First-principles data

| Crystal | Symmetry | System | Method | Result | experiment |
|---|---|---|---|---|---|
| MgSn₄Te₅ | No. 12 | - | HSE06 | computed least direct gap 0.66 eV | - |
| CuAlO2 | R-3m | temperature: 300, grain: 20 | Boltzmann equation in PET-MAD, on a structure that the potential relaxed and DFT didn't | share of the lattice thermal conductivity that is tunnelling between modes at 300 K by the Boltzmann equation in a learned potential 0.31 %; share of the heat-carrying phonons' scattering that is by four-phonon collisions at 300 K by the Boltzmann equation in a learned potential 11.2 %; free path beyond which half of the heat is carried at 300 K by the Boltzmann equation in a learned potential 80.3 nm; lattice thermal conductivity along a at 300 K by the Boltzmann equation in a learned potential 49.54 W/(m K); lattice thermal conductivity along b at 300 K by the Boltzmann equation in a learned potential 49.54 W/(m K); lattice thermal conductivity along c at 300 K by the Boltzmann equation in a learned potential 79.02 W/(m K) | thermal conductivity 3.5 W/(m K) (delafossite, 298 K) |
| chrysoberyl (BeAl₂O₄) | - | - | r2SCAN, Reuss's bound at 300 K | Reuss bulk modulus at 300 K by r2SCAN 226.4 GPa | bulk modulus 242 GPa |
| YTaB₄ | No. 55 | - | r2SCAN | volume 10.9 Å³/atom | - |